Task: estimate the DFT-r2SCAN result for tetragonal TaNbO<sub>5</sub> (P4/nmm, No. 129).
Answer: optical absorption threshold at 10 per micron 4.263 eV, power reflection coefficient at 589 nm 15.03 %, n at 589 nm 2.266, extinction coefficient at 589 nm 0.000, n at 193 nm 2.120 and extinction coefficient at 193 nm 1.428

Task: estimate the DFT-r2SCAN result for the point defect In<sub>Sc</sub> (8-fold site) in hexagonal Sc<sub>5</sub>Si<sub>3</sub> (P6<sub>3</sub>/mcm, No. 193) (1-in-30 replacement).
Answer: cell parameter a 7.900 Å, c 5.813 Å, avg. dopant–NN distance (8 neighbors) 2.886 Å and per-atom volume change ΔV/V<sub>0</sub> -0.032 %

Task: estimate the PBEsol+DMFT result for inverse Heusler Fe<sub>2</sub>CoSi (F-43m, No. 216).
Answer: maximum long-time d-shell magnetic moment in the paramagnetic phase 2.435 μB and max. d-shell μ<sub>inst</sub> 2.672 μB

Task: estimate the HSE03+SOC result for a (001) slab of orthorhombic BaIrIn<sub>2</sub> (Cmcm, No. 63) (12.1 Å thick).
Answer: electronic DOS in a window of about ±0.2 eV centered on the Fermi energy 0.450 states/eV per atom

Q: What does DFT-PBEsol give for monoclinic Ba<sub>3</sub>SrPt<sub>4</sub>In<sub>8</sub> (Cm, No. 8)?
A: The average distance from Ba to its 13 nearest neighbors is 3.512 Å and the average distance from Sr to its 13 nearest neighbors is 3.486 Å.

Task: estimate the HISS result for a nanosheet of elemental phosphorus.
Answer: valence band maximum below the vacuum level 5.7 eV

Q: What does mBEEF give for a (10-10) slab of hexagonal Hf<sub>2</sub>AlB<sub>6</sub> (P6/mmm, No. 191) (4.6 Å thick)?
A: The electronic DOS in a window of about ±0.2 eV centered on the Fermi energy is 0.403 states/eV per atom.

Q: What does optB88-vdW give for the neutral point defect Si<sub>i</sub> in hexagonal Mg<sub>15</sub>Si (P-6m2, No. 187) (48-site supercell, μ_Si at the Si-rich limit) (remark: doubtful: it includes the strain energy of another functional's geometry)?
A: The formation energy is 0.5 eV.